DFT results

| Formula | Space group | System | Theory | Result |
|---|---|---|---|---|
| Zn₃CdSe₃Te | P3m1, trigonal | +0.75% uniaxial strain along [11-20] | DFT (r2SCAN) | lattice constant a 4.135 Å; lattice constant c 13.79 Å; density 5.443 g/cm³; mean distance to the nearest neighbour 2.514 Å; shortest distance from Cd to its first shell of neighbours 2.629 Å; longest distance from Cd to its first shell of neighbours 2.743 Å |
| Cd₃MgS₄ | P3m1, trigonal | - | hybrid DFT (HSE06) | lattice constant a 4.135 Å; lattice constant c 13.40 Å; density 4.100 g/cm³; mean distance to the nearest neighbour 2.511 Å |
| AlGa₂ZnBa | I-4m2, tetragonal | - | DFT (r2SCAN) | lattice constant a 4.452 Å; lattice constant c 11.15 Å; density 5.548 g/cm³; mean distance to the nearest neighbour 2.810 Å |
| Pt2SSe3 | Cm | at 4 GPa | r2SCAN+D3(BJ) | lattice constant a 11.47 Å; lattice constant b 3.681 Å; lattice constant c 6.370 Å; density 9.792 g/cm³; mean distance to the nearest neighbour 2.446 Å; shortest distance from Pt to its first shell of neighbours 2.397 Å |